Computed values

Task: estimate the r²SCAN result for As2 Mg1 Zn2 (#164).
Answer: volume 19.0 A^3/atom

Task: estimate the PBEsol result for Ni1 Pt2 W1 (#123).
Answer: mean density of states in a window of roughly ±0.4 eV centred on E_F 1.301 states/eV per atom, DOS spin polarization near E_F 4.15 %, maximum zone-centre phonon frequency ω_max of the modelled cell 201.1 cm-1 and maximum local spin moment 0.313 μB

Task: estimate the optB88-vdW result for S3 Se2 Sn3 Te1 (#146).
Answer: formation energy from the elements -0.32 eV atom⁻¹

Task: estimate the mBEEF result for TaVMoS6 (P3m1).
Answer: mean density of states in a window of roughly ±0.2 eV centred on E_F 0.293 states/eV per atom, DOS spin polarization near E_F 9.96 % and maximum local spin moment 1.235 μB

Task: estimate the MACE-MPA-0 (machine-learned potential) result for YZn6Sb (P4/mmm) (remark: without LO-TO splitting).
Answer: top zone-centre optical mode 173 cm-1

Q: What does optB88-vdW give for Ge1 I1 K1 O6 (#149) (+2.4% [1-100] uniaxial strain)?
A: The strain energy is 3.287 meV per atom and the uniaxial stress (+ tensile, − compressive) is 2.806 GPa.

Task: estimate the LDA result for Si7C5 (P31m).
Answer: formation energy from the elements -0.04 eV atom⁻¹

Task: estimate the HSE12s result for Al4 As3 Sb1 (#38).
Answer: calculated E_g 1.45 eV

Task: estimate the LDA result for Mg3 S4 Zn1 (#166).
Answer: formation energy from the elements -1.30 eV atom⁻¹

Q: What does HSE06 give for Br6 Cd1 In1 Tl1 (#149)?
A: The volume is 36.0 A^3/atom.

Task: estimate the r²SCAN result for Cu3Au-type TiZn3.
Answer: calculated E_g 0.00 eV

Q: What does PET-MAD-S 1.6 (machine-learned potential) give for Ag4 Cu1 (#71)?
A: The volume is 16.3 A^3/atom.

Task: estimate the PBEsol result for Pb1 Se2 Sr1 (#166).
Answer: Debye temperature (elastic) 223.2 K

Q: What does LDA (VWN) give for Sr2AlVO6 (Fm-3m) (remark: doubtful)?
A: The directional harmonic mean hole mass ⟨1/m_h*⟩⁻¹ is 1.077 m_e.

Q: What does MACE-MPA-0 (machine-learned potential) give for Nb3 W1 (#223)?
A: The formation energy from the elements is 0.01 eV atom⁻¹.

Task: estimate the LDA result for Ca3 O4 Zn1 (#221).
Answer: bulk modulus B_0 138 GPa

Q: What does PET-MAD-S 1.6 (machine-learned potential) give for Ga3 In2 P4 Sb1 (#44) (at the lattice parameters of Ga3In2As4Sb) (remark: without LO-TO splitting)?
A: The top zone-centre optical mode is 331 cm-1.

Task: estimate the HSE06 result for Sc2InGaO6 (P-3m1) (-3% uniaxial strain along [0001], other dimensions held).
Answer: mean nearest-neighbour (NN) spacing 2.042 Å, shortest O–X distance (X in the first shell) 1.946 Å and longest center-to-vertex distance in the O coordination polyhedron 2.191 Å

Task: estimate the HSE06+D3(BJ) result for BrF5 (Cmc21) (at 4.5 GPa).
Answer: calculated min. direct gap 5.537 eV

Measurements on unstrained ZnS (sphalerite, F-43m) find an electronic permittivity of 5.2. Measurements on unstrained ZnS (zincblende, F-43m) find a refractive index of 2.25 (at 10600 nm).
Task: estimate the r²SCAN result for 4H-ZnS (P63mc) (-2% uniaxial strain along [11-20]).
Answer: lowest zone-center optical phonon frequency (negative if imaginary) 55.93 cm-1, mean electronic dielectric constant ε_∞ 5.417 and long-wavelength refractive index n_∞ averaged over polarisation directions 2.328

Q: What does PBEsol+SOC give for Ag1 Er1 S2 (#166) (at the lattice parameters of KErS2)?
A: The mean density of states in a window of roughly ±0.2 eV centred on E_F is 1.310 states/eV per atom, the maximum local spin moment is 2.547 μB and the maximum on-site orbital magnetic moment (absolute value) is 3.965 μB.

Q: What does r²SCAN give for Ge1 Hg1 Li2 S2 Se2 (#5)?
A: The volume is 22.9 A^3/atom.

Experimentally, Al1 Au1 (phase not stated) has a band gap of 0 eV (metallic, no gap).
Q: What does MS2 give for Al1 Au1 (#187) (3/3 superlattice)?
A: The calculated E_g is 0.00 eV.

Measurements on unstrained MnNi3 (Pm-3m) find a saturation moment per atom of 1.015 μB (ordered, annealed 3 weeks at 470 C, extrapolated to infinite field and 0 K, specific magnetization).
Task: estimate the HSE12s result for L12 MnNi3 (Pm-3m) (+1% uniaxial strain along [110]) (remark: doubtful: the cell isn't fully relaxed).
Answer: net magnetic moment μ 1.85 Bohr magnetons per atom